First-principles data

ordered Al0.25Ga0.75P in No. 215
functional: MS2
enthalpy of mixing ΔH_mix from the F-43m end members GaP and AlP: 0.588 meV per atom

ordered Zr0.5Ti0.5O2 in No. 4, (001) face, thickness t = 5.1 Å
functional: RPBE
ionisation energy: 4.11 eV

GeO6Si2 in No. 5, Bi_Ge, 1/4 substitution
functional: HSE06@PBE
calculated maximum gap around the Fermi energy: 3.497 eV
calculated highest occupied to lowest unoccupied eigenvalue gap: 1.507 eV
net magnetic moment of the simulation cell (spin only): 1 Bohr magnetons
maximum atom-resolved spin moment: 0.150 Bohr magnetons

AlB2N3 in No. 36
functional: DFT-LDA
remark: doubtful: it includes the strain energy of another functional's geometry
heat of formation: -1.71 eV atom⁻¹

PtPdSi2 in Pmc21, (010) surface, 6.1 Å film
functional: DFT (PBE)
average nearest-neighbour interatomic distance: 2.393 Å
slab thickness between the outermost nuclei: 4.785 Å
shortest interatomic contact: 2.361 Å

Al4Cu in No. 71, (110) face, thickness t = 9.0 Å
functional: DFT-LDA
density of states N(E) averaged over approximately EF ± 0.2 eV: 0.384 states/eV per atom

InO3Sc in No. 12, (100) face, thickness t = 11.5 Å
functional: DFT (PBEsol)
electron affinity: 4.15 eV

AlAsIn2Sb2 in No. 156
functional: PET-MAD-S 1.6 (machine-learned potential)
mean atomic volume: 30.7 Å³/atom